With HSE, we obtain for V4ZnC2P (P-6m2) a heat of formation of -0.67 eV/atom.